Computed values

1. Ga-Zn-O in the amorphous phase (Ga:Zn at. ratio 5:1), nearest metal to an H on metal at an O vacancy holding one H (charge -1; with two electrons trapped on metals): HSE06 on r2SCAN geometries (remark: such values missed their lab check; a learned potential made the glass; some sites include a lasting rearrangement of the glass) size of the quadrupole coupling C_Q of ⁷¹Ga (mean over 21 sites where that is Ga) 21.8 MHz, size of the quadrupole coupling C_Q of ⁷¹Ga (lowest of 21 sites where that is Ga) 6.3 MHz, size of the quadrupole coupling C_Q of ⁷¹Ga (highest of 21 sites where that is Ga) 37.9 MHz, scatter (1σ) of the size of the quadrupole coupling C_Q of ⁷¹Ga (over 21 sites where that is Ga) 8.0 MHz, size of the quadrupole coupling C_Q of ⁷¹Ga (mean over the 12 sites where it's bonded to 3 O and 1 H) 22.3 MHz, size of the quadrupole coupling C_Q of ⁷¹Ga (mean over the 9 sites where it's bonded to 4 O and 1 H) 21.0 MHz